formula, symmetry, system, theory, remark, net magnetization [μ_B/atom], experimental value
Ni6PtSn, "P4/mmm, no. 123", -, rSCAN, -, 0.34, -
CoCuNi, "P3m1, no. 156", at 8 GPa, rSCAN, -, 0.81, -
beta-Si2U, -, +2% biaxial strain in the (10-10) plane, HSE06, -, 0.67, -
AlCoIr, "F-43m, no. 216", spins 120° spiral, rVV10, -, 0.00, -
Co3ZnMn8O16, P-4m2, -, PBE+U, -, 0.11, -
V2Se3Te, R3m, -, LDA, -, 0.28, -
Hf2S4Se2V, "P3m1, no. 156", -, rev-vdW-DF2, -, 0.10, -
MnRu2Y2, "Immm, no. 71", -, LDA, -, 0.61, -
CoRu5Sn6, "C2/m, no. 12", -1.2% biaxial strain in the (001) plane, PBEsol, doubtful, 0.16, -
MnZn3Te2Se2, Cmm2, on the lattice of MnNi3Te2Se2, HSE06, -, 0.62, -
CuSnO2, C2/m, -, LDA+U, -, 0.00, -
PuCo3, R-3m, +0.5% biaxial strain in the (0001) plane, PBEsol, doubtful, 0.41, -
Mn3Sn2, "Pnma, no. 62", +5.4% shear strain between [100] and [010], HSE06, -, 2.51, -
Cr4Se8V, "P-3m1, no. 164", -, r2SCAN, -, 1.00, -
ClEuF, "P4/nmm, no. 129", -, TASK, -, 2.33, -
FeNi2Ga, P4/mmm, -, MS-PBEl, -, 0.86, FeNi2Ga (orthorhombic martensite): saturation moment per atom = 0.792 μB (5 K)